compound & system & functional & remark & Arrhenius desorption activation energy of the intact molecule at 250 °C [eV] & 150 °C rate constant for desorption as the intact molecule, as log10(k/s⁻¹) & 250 °C rate constant for desorption as the intact molecule, as log10(k/s⁻¹) \\
\hline
amorphous HfO2 with 6.7 OH per nm² & tetrakis(dimethylamido)hafnium adsorbed on a full inhibitor layer of phenylphosphonic acid (bound by PhPO3H2 + OH* → PC6H5O3* + H* + H2O; 3.3 per nm²), 1.19 nm² cell & transition-state theory on rev-vdW-DF2//r²SCAN+rVV10 & not checked against measurements; one patch of a glass that a learned potential made; with estimated vibrations & 0.72 & 10.5 & 12.2 \\